a free-standing (-111) film of 6 cation layers cut from monoclinic (P21/c) ZrO2, 2×1 cell, bare, doped with 2 Al for Zr and 1 O vacancy per 89 Å² cell, dopants in the second cation layer by LDA on r²SCAN+rVV10 geometries (remark: the same calculation in r2SCAN+rVV10 missed its lab check) => Al segregation energy ΔE_seg (mid-film reference, negative when energetically preferred) -0.304 eV per Al
a free-standing (001) film of 6 cation layers cut from monoclinic (P21/c) HfO2, 2×1 cell, bare, doped with 1 Al for Hf and 1 F for O per 53 Å² cell, dopants in the outermost cation layer by LDA on r²SCAN+rVV10 geometries (remark: the same calculation in r2SCAN+rVV10 missed its lab check; includes a lasting rearrangement of the host) => Al segregation energy ΔE_seg (mid-film reference, negative when energetically preferred) -2.028 eV per Al